At the DD-r2SCAN level, interstitial boron (B_i) in zinc-blende SiGe (ordered-alloy cell, spin magnetization 1 μB with defect charge 0 and 0 μB with defect charge -1, defect charge -1 taken in a metastable atomic arrangement) (remark: one charge is never the lowest (negative U); a lower electronic state was found; other motions may carry the capture; such barriers missed their lab check, and real ones can be far lower) shows a non-radiative hole-capture barrier by Marcus theory, starting from charge state -1 of 0.43 eV.
According to r2SCAN, As on Si's site next to a vacancy of O in α-quartz SiO2 (space group P3221) (net spin 1 μB at charge +2 and 0 μB at charge +1, in a metastable form at charge +1) (remark: it has rearranged away from the named sites; an unsure charge correction; from an extrapolated curve; such barriers missed their lab check, and real ones can be far lower) has a non-radiative hole-capture barrier by Marcus theory, starting from charge state +1 of 0.17 eV.
According to DD-r2SCAN, iron at the silicon position (Fe_Si) in beta-Si3N4 (space group P6_3/m) (total spin moment of 4 μB in the 0 charge state and 5 μB in the -1 charge state) (remark: the spin is unsure; may be a broken-symmetry spin state; such barriers missed their lab check, and real ones can be far lower) has a non-radiative hole-capture barrier by Marcus theory, starting from charge state -1 of 0.07 eV.
According to HISS, the vacancy–niobium complex (v_O–Nb_Hf) in monoclinic HfO2 (space group P2_1/c) (O site in a shell of 3 Hf, mean radius 2.08 Å, charge states +3 and +2 with net moments of 0 μB and 1 μB respectively) (remark: the pair isn't bound at some charges; such barriers missed their lab check, and real ones can be far lower) has a Marcus electron-capture barrier, q = +3 of 0.75 eV.